First-principles data

Q: What does r²SCAN+rVV10 with HSE06 band edges give for rhombohedral TlBiS2(0001) covered by C49 ZrSi2(021) (remark: this method failed a lab check: a barrier's change between two metals on one substrate)?
A: The barrier height Φ_Bn is -0.10 eV.

Q: What does r²SCAN+U give for CeBr3 (cerous bromide) (P6_3/m, no. 176)?
A: The 1D u_rms(Ce) at 298 K is 0.109 angstrom and the 1D u_rms(Br) at 298 K is 0.117 angstrom.